DFT results

At the HSE06 hybrid DFT level, monoclinic Ti3TaC (C2/m) shows a density of states within about 0.4 eV of the Fermi energy of 0.649 states/eV per atom.

At the HSE06 hybrid DFT level, orthorhombic Nb4TaIr11 (Ama2) (well-separated dopants) shows a density of states within about 0.4 eV of the Fermi energy of 0.345 states/eV per atom.

According to r2SCAN meta-GGA, triclinic ScZr4N (P-1) has a density of states within about 0.4 eV of the Fermi energy of 0.888 states/eV per atom.

At the DFT-LDA level, hexagonal LaGa3 (P63/mmc) shows a density of states within about 0.4 eV of the Fermi energy of 0.331 states/eV per atom.

At the BEEF-vdW level, Pb substituting for Ga (11-fold site) in Ti2RhGa3 (P63/mmc) (1 in 18) shows a density of states within about 0.4 eV of the Fermi energy of 0.623 states/eV per atom.

According to HSE06 hybrid DFT, a Mo_Nb center (site 3 of 3) in monoclinic HfNb3CN2 (C2) (1 out of 15) has a density of states within about 0.4 eV of the Fermi energy of 0.317 states/eV per atom.

At the vdW-DF2 level, a Pd_Co center in cubic SrLaCoH6 (F-43m) (1 out of 8) shows a density of states within about 0.4 eV of the Fermi energy of 0.256 states/eV per atom, a spin polarisation of the electronic states near the Fermi level of 24.18 %, a net magnetic moment of the simulation cell (spin only) of 10.65 μ_B and a maximum local spin moment of 1.170 μ_B.

At the r2SCAN+D3(BJ) level, a neutral Va_Te center (site 1 of 4) in trigonal YSb4Te7 (P-3m1) (36-site supercell) shows a density of states within about 0.4 eV of the Fermi energy of 0.275 states/eV per atom.

At the r2SCAN+rVV10 level, a Ga_Zr center in tetragonal Co2ZrSi2 (I4/mmm) (1 out of 5) shows a density of states within about 0.4 eV of the Fermi energy of 0.488 states/eV per atom.

At the r2SCAN meta-GGA level, Ga substituting for Si in Co2HfSi2 (I4/mmm) (1 in 10) shows a density of states within about 0.4 eV of the Fermi energy of 0.476 states/eV per atom.

At the r2SCAN+SOC level, Ag substituting for Al (next to 8 Al and 4 Ti) in TiAl2 (I41/amd) (1 in 16) shows a density of states within about 0.4 eV of the Fermi energy of 0.432 states/eV per atom.

According to HSE06 hybrid DFT, a neutral Ga-on-Zn antisite in BaZn2GaP (I4mm) (25-atom cell) has a density of states within about 0.4 eV of the Fermi energy of 0.137 states/eV per atom.

According to GFN1-xTB (tight binding), a neutral Ge vacancy (site 10 of 12) in SnGe6Si (Cm) (48-atom cell) has a density of states within about 0.4 eV of the Fermi energy of 0.212 states/eV per atom.

According to vdW-DF2, a Tl_In center in cubic Ba2InReO6 (Fm-3m) (1 out of 4) has a density of states within about 0.4 eV of the Fermi energy of 0.359 states/eV per atom, a spin polarisation of the electronic states near the Fermi level of 11.40 %, a net magnetic moment of the simulation cell (spin only) of 2.967 μ_B and a maximum local spin moment of 2.021 μ_B.

According to MGGAC, a neutral Va_Pt center in trigonal YPtPdIn (P-3m1) (32-site supercell) has a density of states within about 0.4 eV of the Fermi energy of 0.528 states/eV per atom.

At the rev-vdW-DF2 level, orthorhombic Ca2Pt3PdGe4 (C222) shows a density of states within about 0.4 eV of the Fermi energy of 0.475 states/eV per atom.

At the r2SCAN meta-GGA level, tetragonal Mn3FeAl4 (P4/mmm) shows a density of states within about 0.4 eV of the Fermi energy of 0.645 states/eV per atom, a spin polarisation of the electronic states near the Fermi level of -32.21 % and a maximum local spin moment of 2.684 μ_B.

At the r2SCAN meta-GGA level, a Sn_Ge center in tetragonal Sr2Pt3Al4Ge (P-4m2) (1 out of 4) shows a density of states within about 0.4 eV of the Fermi energy of 0.456 states/eV per atom.

According to DFT-LDA, rhombohedral Cr3C2 (R-3c) has a density of states within about 0.4 eV of the Fermi energy of 1.080 states/eV per atom.

At the HISS level, a neutral Ni_Si center in E-phase TiNiSi (24-site supercell) shows a density of states within about 0.4 eV of the Fermi energy of 0.367 states/eV per atom.

According to vdW-DF-cx, monoclinic Ba4PtPdBr2 (P2/m) has a density of states within about 0.4 eV of the Fermi energy of 0.516 states/eV per atom.

At the r2SCAN meta-GGA level, Ag5F6 (C2/m) shows a density of states within about 0.4 eV of the Fermi energy of 0.440 states/eV per atom.

At the LAK level, a neutral Ta vacancy (next to 3 Al, 12 Cr and 1 Ta) in HfTa2Cr8Al (P3m1) (36-atom cell) shows a density of states within about 0.4 eV of the Fermi energy of 0.809 states/eV per atom.

According to HSE06 hybrid DFT, a neutral Va_F center in elpasolite Rb2NaVF6 (30-site supercell) has a density of states within about 0.4 eV of the Fermi energy of 0.140 states/eV per atom, a spin polarisation of the electronic states near the Fermi level of 100 %, a net magnetic moment of the simulation cell (spin only) of 7 μ_B and a maximum local spin moment of 2.156 μ_B.

According to HSEsol, a Pd_Si center in Mn5Si3-type Y5Si3 (1 out of 12) has a density of states within about 0.4 eV of the Fermi energy of 0.495 states/eV per atom.

According to DFT (PBEsol), a neutral Ni vacancy in CaNiCuSi2 (I-4m2) (25-atom cell) has a density of states within about 0.4 eV of the Fermi energy of 0.473 states/eV per atom.

According to r2SCAN+SOC, a neutral Ge_W center in tetragonal TaWGe2Si2 (P4/mmm) (24-site supercell) has a density of states within about 0.4 eV of the Fermi energy of 0.292 states/eV per atom.

According to r2SCAN meta-GGA, monoclinic FeCo2AlC (P2/m) has a density of states within about 0.4 eV of the Fermi energy of 0.564 states/eV per atom, a spin polarisation of the electronic states near the Fermi level of -33.64 % and a maximum local spin moment of 2.124 μ_B.

At the r2SCAN-L level, tetragonal BaSrTa2Ir2 (P4mm) shows a density of states within about 0.4 eV of the Fermi energy of 0.825 states/eV per atom.

According to DFT (PBEsol), a neutral Va_Ba center in triclinic Ba2AuN2 (P-1) (30-site supercell) has a density of states within about 0.4 eV of the Fermi energy of 0.550 states/eV per atom.

At the mBEEF level, a neutral Va_Ta center (17-fold site) in orthorhombic Ta3GeN (Cmcm) (30-site supercell) shows a density of states within about 0.4 eV of the Fermi energy of 0.453 states/eV per atom.

At the r2SCAN meta-GGA level, a Si_Ge center in rhombohedral BaMg2Zn2Ge2 (R-3m) (1 out of 8) (remark: doubtful) shows a density of states within about 0.4 eV of the Fermi energy of 0.208 states/eV per atom.